intermetallic Sc$_6$Rh$_8$Hg$_3$ (P4/mmm) (compare: mixture) was studied in RPBE against the same mixture relaxed again, where its energy in RPBE above the mixture of its competing phases equals 49 meV per atom.
SrCa$_2$N$_2$ (strontium calcium nitride) (C2/m) (compare: mixture) was studied in RPBE against the same mixture relaxed again, where its energy in RPBE above the mixture of its competing phases equals 50 meV per atom.